According to HSE03, the (100) surface of FePtCu2 [I-4m2] (7.4 Å film) has a density of states within about 0.2 eV of the Fermi level of 0.293 states/eV per atom, a spin polarisation near the Fermi level of -12.65 % and a largest spin moment on one atom of 3.524 μB.
At the r2SCAN+SOC level, Sn₂ZnY(100) [#129] (6.5 Å film) shows a density of states within about 0.2 eV of the Fermi level of 0.628 states/eV per atom.
According to DFT-r2SCAN, Cu₂Ag₃(101) [#123] (11.1 Å film) has a density of states within about 0.2 eV of the Fermi level of 0.281 states/eV per atom.
At the DFT-HSE06 level, Co₆Fe₅Si(001) [#71] (5.9 Å film) shows a density of states within about 0.2 eV of the Fermi level of 0.134 states/eV per atom, a spin polarisation near the Fermi level of 52.43 % and a largest spin moment on one atom of 3.418 μB.